According to DFT-PBEsol, the neutral Cd vacancy (site 4 of 5) in Cd5HgSeTe5 (space group No. 156) (36-site supercell) has a computed occupied-unoccupied gap of 0.000 eV.
At the r²SCAN+SOC level, the neutral Ga vacancy (site 3 of 4) in Ga6PAs5 (space group No. 146) (24 atoms per supercell, pure elements as reference) (remark: doubtful: it includes the strain energy of another functional's geometry) shows a formation energy E_f of 3.85 eV.
According to DFT-HSE06, the (010) surface of MgSnZn2O4 (space group Cm) (6.7 Å film) has a computed direct gap Eg,dir of 3.241 eV.
According to SevenNet-l3i5 (machine-learned potential), Zr2Co2Al intermetallic (space group No. 71) (remark: without LO-TO splitting) has a highest phonon wavenumber at q = 0 (without LO–TO splitting) of 309 1/cm.
According to DFT-PBEsol, the neutral In vacancy (4-fold site) in MgCdIn4O8 (magnesium cadmium indium oxide) (space group No. 160) (28-site supercell) has a computed max. energy gap near EF of 1.011 eV and a computed occupied-unoccupied gap of 0.000 eV.
According to DFT-r2SCAN, a (11-20)-oriented surface of Mo2Ru3Ni intermetallic (space group No. 156) (thickness t = 4.1 Å) has a computed bandgap of 0.00 eV.
At the MACE-MPA-0 (machine-learned potential) level, Zr3N2 (space group R-3c) shows a volume of 14.6 Å³/atom.
At the HISS level, the (10-10) surface of V2GaC (space group P63/mmc) (10.0 Å film) (remark: doubtful: it includes the strain energy of another functional's geometry) shows an E_surf of 3.27 J/m2.
At the DFT-HSE06 level, Cd2Zn2S3Se (space group Cm) shows a bulk elastic modulus of 63 GPa.
According to DFT-PBEsol, O substituting for N in Sc3SnN2 (scandium tin nitride) (space group No. 194) (1 in every 12 substituted) has an average DOS within approximately ±0.4 eV of the Fermi level of 0.268 states/eV per atom.
At the DFT-HSE06 level, a (10-10)-oriented surface of Sc3RuPt2 intermetallic (space group No. 164) (thickness t = 15.8 Å) (remark: doubtful: it includes the strain energy of another functional's geometry) shows an E_surf of 1.69 J/m2.
According to DFT (LDA), a (001)-oriented surface of Cs2BaI4 (cesium barium iodide) (space group No. 12) (thickness t = 9.3 Å) has an EA of 2.31 eV.
At the DFT-r2SCAN level, C substituting for N (next to 1 Ge, 1 Hf and 2 Si) in HfGe3Si2N8 (space group No. 12) (1 in every 16 substituted) shows a total magnetization of the cell of 0.997 μ_B and a maximum local spin moment of 0.376 μ_B.
According to TASK, ordered Hg0.5Zn0.5S(010) surface (space group No. 26) (thickness t = 13.8 Å) has an ionization potential (IP) of 5.93 eV.
According to DFT-r2SCAN, the (110) surface of BaCd2 (space group Imma) (4.4 Å film) (remark: doubtful) has an average DOS within approximately ±0.2 eV of the Fermi level of 0.448 states/eV per atom.
At the optPBE-vdW level, K2CaSn2S4 (potassium calcium tin sulfide) (space group No. 12) shows a hole effective mass (harmonic mean over directions) of 0.815 mₑ.
According to DFT-PBEsol, the neutral Pt vacancy in Hf6PtBi intermetallic (space group No. 200) (32-site supercell) has an average DOS within approximately ±0.4 eV of the Fermi level of 0.881 states/eV per atom.
According to DFT-HSE06, Ti3Pd4In2 (space group P-3m1) has an average DOS within approximately ±0.2 eV of the Fermi level of 0.513 states/eV per atom, a near-EF spin polarization of 14.65 % and a maximum local spin moment of 1.127 μ_B.
At the DFT-r2SCAN level, a (100)-oriented surface of Ca2MgPt2 intermetallic (space group No. 71) (thickness t = 4.3 Å) shows an average nearest-neighbor distance ⟨dNN⟩ of 2.669 Å, a separation of the film's two opposite outermost atomic planes of 3.413 Å and a shortest nearest-neighbor distance of 2.529 Å.
According to SevenNet-l3i5 (machine-learned potential), Mg3PtPd2 intermetallic (space group No. 123) has a volume of 16.1 Å³/atom.
At the MACE-MPA-0 (machine-learned potential) level, a neutral native Ir interstitial in BaScIrO6 (barium scandium iridium oxide) (space group No. 149) (27 atoms per supercell, pure elements as reference) shows a formation energy E_f of -0.53 eV.
At the HISS level, Zn substituting for Ag (next to 12 Ag) in RhAg7 intermetallic (space group No. 225) (14.3% Zn-doped) shows an average DOS within approximately ±0.4 eV of the Fermi level of 0.274 states/eV per atom.
According to HSE12s, MgHg2SSe2 (space group Cmc21) has a computed bandgap of 1.35 eV.
At the DFT-r2SCAN level, the (11-20) surface of Ru2BiO6 (space group P-31m) (10.4 Å film) shows a workfunction of 5.37 eV.